Within AM05, R8 Ge (R-3) is found to have a calculated band gap of 0.0 eV.